Simulation summary

- 4H-SiC [P63mc], Mg on Si's site next to interstitial F, on the hexagonal site of Si, net spin 0 μB at charge -1 and 1 μB at charge -2, in a metastable form at charge -1: HSE06 (remark: one charge is never the lowest (negative U)) offset ΔQ of the potential energy curve minima for charge states -1 and -2 9.11 amu^½ Å, maximum atomic displacement between charge states -1 and -2 1.91 Å
- sapphire (alumina), rhenium atom occupying an aluminum lattice site (ReAl), overall spin moment 2 μB when the defect charge is 0, 1 μB when it is -1: DD-r2SCAN offset ΔQ of the potential energy curve minima for charge states 0 and -1 1.35 amu^½ Å, maximum atomic displacement between charge states 0 and -1 0.11 Å
- monoclinic gallium oxide, phosphorus atom occupying an oxygen lattice site (PO), O site with 4 Ga ligands, mean bond length 2.01 Å, net spin moment 0 μB when the charge is +5 and 1 μB when it is +4: HSE06 (remark: it has rearranged away from the named sites; the same atoms are lower as another defect; one charge is never the lowest (negative U); an unsure charge correction) offset ΔQ of the potential energy curve minima for charge states +5 and +4 4.12 amu^½ Å, maximum atomic displacement between charge states +5 and +4 0.42 Å
- monoclinic InGaZnO4 (IGZO) [P2/m], antisite gallium on the zinc sublattice complexed with a zinc monovacancy (GaZn–VZn), cation-ordered cell, M = 1 μB at charge 0, M = 0 μB at charge -1: HISS (remark: one charge is never the lowest (negative U)) offset ΔQ of the potential energy curve minima for charge states 0 and -1 2.86 amu^½ Å, maximum atomic displacement between charge states 0 and -1 0.12 Å
- zinc blende gallium arsenide [F-43m], silicon atom occupying an arsenic lattice site complexed with a gallium monovacancy (SiAs–VGa), overall spin moment 1 μB when the defect charge is -1, 0 μB when it is -2: HISS (remark: one charge is never the lowest (negative U)) offset ΔQ of the potential energy curve minima for charge states -1 and -2 4.00 amu^½ Å, maximum atomic displacement between charge states -1 and -2 0.33 Å
- baddeleyite-type hafnium oxide, lutetium atom occupying a hafnium lattice site complexed with a lutetium atom occupying a hafnium lattice site (LuHf–LuHf), M_tot = 1 μ_B at q = -1, M_tot = 0 μ_B at q = -2, metastable state at q = -1: r2SCAN (remark: one charge is never the lowest (negative U); the pair isn't bound at some charges) offset ΔQ of the potential energy curve minima for charge states -1 and -2 0.72 amu^½ Å, maximum atomic displacement between charge states -1 and -2 0.03 Å
- tetragonal ZrSiO4 (zirconium silicate) [I4_1/amd], nitrogen atom occupying an oxygen lattice site (NO), overall spin moment 0 μB when the defect charge is +1, 1 μB when it is 0: HISS (remark: one charge is never the lowest (negative U); the same atoms are lower as another defect) offset ΔQ of the potential energy curve minima for charge states +1 and 0 5.57 amu^½ Å, maximum atomic displacement between charge states +1 and 0 0.91 Å
- diamond cubic silicon, platinum on a lattice site complexed with selenium on a lattice site (PtSi–SeSi), overall spin moment 1 μB when the defect charge is +1, 2 μB when it is 0: HISS (remark: the spin is unsure) offset ΔQ of the potential energy curve minima for charge states +1 and 0 1.60 amu^½ Å, maximum atomic displacement between charge states +1 and 0 0.10 Å
- tetragonal strontium titanate [I4/mcm], mercury atom occupying a titanium lattice site (HgTi), M_tot = 0 μ_B at q = 0, M_tot = 1 μ_B at q = -1, metastable state at q = 0: HSE06 (remark: one charge is never the lowest (negative U); depends on the cell's size; may include a distortion of the host itself) offset ΔQ of the potential energy curve minima for charge states 0 and -1 2.33 amu^½ Å, maximum atomic displacement between charge states 0 and -1 0.17 Å
- zincite (zinc oxide), tin atom occupying a zinc lattice site (SnZn), overall spin moment 0 μB when the defect charge is +2, 1 μB when it is +1: DD-r2SCAN offset ΔQ of the potential energy curve minima for charge states +2 and +1 1.20 amu^½ Å, maximum atomic displacement between charge states +2 and +1 0.10 Å
- diamond-cubic Ge [Fd-3m], Al on Ge's site next to S on Ge's site, net spin 1 μB at charge 0 and 0 μB at charge -1: r2SCAN (remark: it has rearranged away from the named sites; one charge would lose its carrier to a band; depends on the cell's size) offset ΔQ of the potential energy curve minima for charge states 0 and -1 7.84 amu^½ Å, maximum atomic displacement between charge states 0 and -1 1.05 Å
- wurtzite gallium nitride [P6_3mc], indium atom occupying a gallium lattice site complexed with a nitrogen self-interstitial (In_Ga–N_i), overall spin moment 1 μB when the defect charge is +2, 2 μB when it is +1: HISS (remark: the pair isn't bound at some charges) offset ΔQ of the potential energy curve minima for charge states +2 and +1 2.50 amu^½ Å, maximum atomic displacement between charge states +2 and +1 0.19 Å
- 2H-aluminum nitride, germanium atom occupying an aluminum lattice site complexed with a nitrogen monovacancy (GeAl–VN), M_tot = 1 μ_B at q = -1, M_tot = 0 μ_B at q = -2, metastable state at q = -1: r2SCAN (remark: one charge is never the lowest (negative U)) offset ΔQ of the potential energy curve minima for charge states -1 and -2 2.92 amu^½ Å, maximum atomic displacement between charge states -1 and -2 0.30 Å
- ordered Hf0.5Zr0.5O2 [Pc], silver atom occupying a hafnium lattice site (AgHf), overall spin moment 1 μB when the defect charge is 0, 0 μB when it is -1: HISS offset ΔQ of the potential energy curve minima for charge states 0 and -1 2.41 amu^½ Å, maximum atomic displacement between charge states 0 and -1 0.23 Å
- cassiterite (tin dioxide), magnesium atom occupying a tin lattice site (MgSn), overall spin moment 3 μB when the defect charge is +1, 2 μB when it is 0: HISS (remark: the same atoms are lower as another defect; the spin is unsure) offset ΔQ of the potential energy curve minima for charge states +1 and 0 2.80 amu^½ Å, maximum atomic displacement between charge states +1 and 0 0.20 Å
- substitutional Ga on an Hf site near the amorphous HfO2/amorphous InGaZnO4 interface, layer: amorphous HfO2, distance from interface 2: 5.9 Å, bonded atoms: 7 O: HSE06 (remark: one site in one model; a metastable level; involves a charge at which the stack's own anions bond to each other; this method missed its lab check; includes rebonding) total mass-weighted displacement, +1/0 4.8 amu^½ Å
- substitutional Si on an Hf site near the amorphous HfO2/amorphous SiO2 interface, layer: amorphous HfO2, distance from interface 2: 0.3 Å, bonded atoms: 7 O: HSE06 (remark: one site in one model; involves a charge at which the stack's own anions bond to each other; not converged with the cell's size; this method missed its lab check; includes rebonding) total mass-weighted displacement, +2/0 23.2 amu^½ Å
- Si2N2O [Cmc21], Mn on Si's site, net spin 3 μB at charge 0 and 4 μB at charge -1: DD-r2SCAN offset ΔQ of the potential energy curve minima for charge states 0 and -1 1.50 amu^½ Å, maximum atomic displacement between charge states 0 and -1 0.14 Å
- interstitial hydrogen near the interface of a HfO2 layer on Ga-terminated GaAs(001), 0.7 Å into the amorphous HfO2 from interface 2, the lower cation-terminated (001) face of GaAs against HfO2, bonded to 1 O at charge +1, bonded to 1 O at charge -1: HSE06 (remark: one site in one model; one charge is only metastable; the H stays a proton, with its electrons on the stack's own atoms; this method missed its lab check; includes rebonding) total mass-weighted displacement, +1/-1 19.8 amu^½ Å
- cubic ZnTe (zinc telluride) [F-43m], tellurium monovacancy (VTe), overall spin moment 0 μB when the defect charge is +2, 1 μB when it is +1: HSE06 (remark: one charge is never the lowest (negative U)) offset ΔQ of the potential energy curve minima for charge states +2 and +1 9.20 amu^½ Å, maximum atomic displacement between charge states +2 and +1 0.98 Å
- an O vacancy near the interface of Hf0.5Zr0.5O2/SiO2 on Si(001), 2.1 Å into the amorphous SiO2 from interface 2, the first interface of SiO2 with Hf0.5Zr0.5O2, at a site bonded to 2 Si: HSE06 (remark: one site in one model; one charge is only metastable; includes a wider rearrangement of the stack; this method missed its lab check; includes rebonding) total mass-weighted displacement, +2/0 25.5 amu^½ Å
- monoclinic zirconia [P2_1/c], palladium atom occupying a zirconium lattice site (PdZr), M_tot = 2 μ_B at q = +2, M_tot = 1 μ_B at q = +1, metastable state at q = +2: DD-r2SCAN (remark: the same atoms are lower as another defect) offset ΔQ of the potential energy curve minima for charge states +2 and +1 2.66 amu^½ Å, maximum atomic displacement between charge states +2 and +1 0.16 Å
- interstitial hydrogen close to the interface between pseudomorphic Al0.25Ga0.75As and GaAs(001), distance from interface 2 7.0 Å into GaAs, charge +1 structure bonded to 1 As + 1 Ga, charge -1 structure bonded to 1 Ga: HSE06 (remark: one site in one model; a metastable level; its depth differs with its charge; this method missed its lab check; includes rebonding) total mass-weighted displacement, 0/-1 10.7 amu^½ Å
- periclase (magnesium oxide), oxygen monovacancy (VO), overall spin moment 1 μB when the defect charge is +1, 0 μB when it is 0: DD-r2SCAN offset ΔQ of the potential energy curve minima for charge states +1 and 0 1.32 amu^½ Å, maximum atomic displacement between charge states +1 and 0 0.09 Å